Calculated properties

Q: What does TM give for the neutral point defect V_As (site 2 of 2) in HfAs [R3m, #160] (28-atom cell)?
A: The electronic DOS in a window of about ±0.4 eV centered on the Fermi energy is 0.365 states/eV per atom.

Task: estimate the HSE12+SOC result for the point defect Hg_Al (4-fold site) in ScNiAl4 [P21/m, #11] (1 in 16).
Answer: electronic DOS in a window of about ±0.4 eV centered on the Fermi energy 0.241 states/eV per atom

Q: What does r2SCAN+SOC give for Ta substituting for Nb in Ti2NbMo5 [I4/mmm] (1 in 4)?
A: The electronic DOS in a window of about ±0.4 eV centered on the Fermi energy is 0.990 states/eV per atom.

Q: What does HSE12s give for La2ScTe2S2 [I4/mmm, #139]?
A: The electronic DOS in a window of about ±0.4 eV centered on the Fermi energy is 0.457 states/eV per atom.

Task: estimate the DFT-HSE06 result for the point defect Mg_Ag (next to 12 Ag) in PtAg3 [P-6m2, #187] (3.7% Mg) (remark: doubtful).
Answer: electronic DOS in a window of about ±0.4 eV centered on the Fermi energy 0.252 states/eV per atom

Task: estimate the DFT-PBEsol result for Fe3GaAl [R-3m, #166].
Answer: electronic DOS in a window of about ±0.4 eV centered on the Fermi energy 0.749 states/eV per atom, spin polarization around the Fermi energy -22.23 %, C11 255.4 GPa, C12 141.5 GPa, C13 45.00 GPa and C33 217.5 GPa

Task: estimate the DFT-HSE06 result for L10 AuCu.
Answer: electronic DOS in a window of about ±0.4 eV centered on the Fermi energy 0.215 states/eV per atom

Task: estimate the vdW-DF3-opt1 result for Pd5S2 [P-1, #2].
Answer: electronic DOS in a window of about ±0.4 eV centered on the Fermi energy 0.612 states/eV per atom

Task: estimate the TASK result for the point defect Ag_Al in Heusler NbRu2Al (12.5% Ag).
Answer: electronic DOS in a window of about ±0.4 eV centered on the Fermi energy 0.328 states/eV per atom

Q: What does DFT-HSE06 give for the neutral point defect V_Mo (next to 8 Mo) in W3Mo5 [Im-3m, #229] (32-atom cell)?
A: The electronic DOS in a window of about ±0.4 eV centered on the Fermi energy is 0.441 states/eV per atom.

Task: estimate the r2SCAN+D3(BJ)-ATM result for Sc substituting for Ti (site 2 of 2) in Ca3LaTi4O12 [Pm] (1 in 8).
Answer: electronic DOS in a window of about ±0.4 eV centered on the Fermi energy 0.148 states/eV per atom

Q: What does optB86b-vdW give for Sc7BiTe2Se2 [P1, #1] (middle pair)?
A: The electronic DOS in a window of about ±0.4 eV centered on the Fermi energy is 0.916 states/eV per atom.

Task: estimate the BEEF-vdW result for a neutral Co vacancy in B2 ZrCo [Pm-3m] (32-atom cell) (remark: not the ground state).
Answer: electronic DOS in a window of about ±0.4 eV centered on the Fermi energy 0.976 states/eV per atom, spin polarization around the Fermi energy 20.63 %, total spin moment ms of the cell 12.9 μ_B and largest atomic spin magnetic moment 1.184 μ_B

Q: What does DFT-HSE06 give for the point defect Al_Zn (site 1 of 2) in MgZn4 [C2/m, #12] (1 in 24) (remark: doubtful)?
A: The electronic DOS in a window of about ±0.4 eV centered on the Fermi energy is 0.271 states/eV per atom.

Task: estimate the vdW-DF2 result for Si substituting for Ge in BaNiGe [Pnma] (1 in 8).
Answer: electronic DOS in a window of about ±0.4 eV centered on the Fermi energy 0.625 states/eV per atom

Task: estimate the r2SCAN+SOC result for the neutral point defect V_La in La2Ru3RhGe4 [P-4m2, #115] (30-atom cell).
Answer: electronic DOS in a window of about ±0.4 eV centered on the Fermi energy 0.462 states/eV per atom

Q: What does DFT-HSE06 give for the point defect Ti_V in VMo2CrN4 [P3m1, #156] (1 in 4)?
A: The electronic DOS in a window of about ±0.4 eV centered on the Fermi energy is 0.221 states/eV per atom, the spin polarization around the Fermi energy is -4.39 %, the total spin moment ms of the cell is 5.618 μ_B and the largest atomic spin magnetic moment is 2.328 μ_B.

Q: What does HISS give for the point defect W_Ta (next to 3 Mo and 11 Ta) in Ta6Mo [R-3m, #166] (1 in 24)?
A: The electronic DOS in a window of about ±0.4 eV centered on the Fermi energy is 0.833 states/eV per atom.

Q: What does mBEEF give for the neutral point defect V_Mo (next to 12 Fe and 4 Mo) in Mo3RuFe8 [P3m1, #156] (36-atom cell) (remark: doubtful)?
A: The electronic DOS in a window of about ±0.4 eV centered on the Fermi energy is 1.009 states/eV per atom, the spin polarization around the Fermi energy is -23.22 %, the total spin moment ms of the cell is 57.65 μ_B and the largest atomic spin magnetic moment is 2.651 μ_B.

Q: What does optB88-vdW give for the neutral point defect Ga_Pd in MgPdGa [P-6m2, #187] (36-atom cell)?
A: The electronic DOS in a window of about ±0.4 eV centered on the Fermi energy is 0.332 states/eV per atom.

Task: estimate the optB88-vdW result for Zr6AuSn [Pm-3].
Answer: electronic DOS in a window of about ±0.4 eV centered on the Fermi energy 0.882 states/eV per atom

Q: What does DFT-HSE06 give for Mg3YScCo2 [C2/m]?
A: The electronic DOS in a window of about ±0.4 eV centered on the Fermi energy is 0.376 states/eV per atom.

Q: What does DFT-HSE06 give for a neutral Rh vacancy in SrRhIrGe2 [I-4m2] (25-atom cell)?
A: The electronic DOS in a window of about ±0.4 eV centered on the Fermi energy is 0.246 states/eV per atom.

Q: What does r2SCAN+SOC give for the point defect Rh_Ir in LaIr2B2N [I4/mmm, #139] (1 in 10)?
A: The electronic DOS in a window of about ±0.4 eV centered on the Fermi energy is 0.186 states/eV per atom.

Task: estimate the DFT-HSE06 result for the point defect Cu_Fe (site 1 of 2) in Fe3O4 [Amm2, #38] (1 in 18).
Answer: electronic DOS in a window of about ±0.4 eV centered on the Fermi energy 0.008 states/eV per atom, total spin moment ms of the cell 3 μ_B and largest atomic spin magnetic moment 4.115 μ_B

Task: estimate the DFT-r2SCAN result for Au2AgInSb [P3m1, #156].
Answer: electronic DOS in a window of about ±0.4 eV centered on the Fermi energy 0.364 states/eV per atom

Q: What does DFT (LDA) give for the point defect In_Zn (next to 6 Cu, 2 Pd and 4 Zn) in PdCu5Zn6 [C2/m, #12] (1 in 18)?
A: The electronic DOS in a window of about ±0.4 eV centered on the Fermi energy is 0.249 states/eV per atom.

Task: estimate the DFT-PBEsol result for the point defect Fe_Rh in HfZrMoRh [F-43m, #216] (1 in 8).
Answer: electronic DOS in a window of about ±0.4 eV centered on the Fermi energy 0.868 states/eV per atom, spin polarization around the Fermi energy -6.83 %, total spin moment ms of the cell 1.253 μ_B and largest atomic spin magnetic moment 0.761 μ_B

Task: estimate the DFT-PBEsol result for the point defect Al_Ni (site 2 of 3) in MnFe5PdNi3 [P4mm, #99] (16.7% Al) (remark: doubtful).
Answer: electronic DOS in a window of about ±0.4 eV centered on the Fermi energy 0.934 states/eV per atom, spin polarization around the Fermi energy -18.82 %, total spin moment ms of the cell 23.12 μ_B and largest atomic spin magnetic moment 2.705 μ_B

Task: estimate the DFT-HSE06 result for the point defect Sn_Bi in La2AsBi [R-3m, #166] (1 in 7).
Answer: electronic DOS in a window of about ±0.4 eV centered on the Fermi energy 0.247 states/eV per atom

Task: estimate the DFT (LDA) result for S substituting for Se in TaNbSe8 [P422] (12.5% S).
Answer: electronic DOS in a window of about ±0.4 eV centered on the Fermi energy 0.277 states/eV per atom

Q: What does rMS-RPBEl give for Mn substituting for Ta in Ta2AlC MAX phase [P63/mmc] (1 in 16) (remark: doubtful: the run may have ended in a false, metastable or unconverged electronic or spin state)?
A: The electronic DOS in a window of about ±0.4 eV centered on the Fermi energy is 0.383 states/eV per atom, the total spin moment ms of the cell is 0.001 μ_B and the largest atomic spin magnetic moment is 0.000 μ_B.